Simulation summary

| Compound | Symmetry | Method | Remark | Heat of formation [eV per atom] | experiment |
|---|---|---|---|---|---|
| Bi2AuPt | #166 | PET-OMAD-S (machine-learned potential) | doubtful: it relaxed to a cell whose proportions differ from the given one's by over 8% | -0.03 | - |
| Ag2ScY3 | #123 | hybrid DFT (HSE06) | doubtful: it includes the strain energy of another functional's geometry | -0.19 | - |
| W3V3Ge2 | #155 | PET-OMat-S (machine-learned potential) | - | -0.16 | - |
| ordered CaTlSBr0.75Cl0.25 | #160 | rev-vdW-DF2 | - | -1.66 | - |
| Ca4H3F5 | #6 | DFT (PBEsol) | - | -2.66 | - |
| TlLiKSb | #160 | DFT (r2SCAN) | - | -0.49 | - |
| LuLaO3 | #148 | OFR2 | - | -3.56 | - |
| anti-bixbyite Mg3N2 | - | PET-OMAD-S+D3(BJ) (machine-learned potential) | - | -0.93 | formation enthalpy -110.24 kcal/mol (298.15 K) |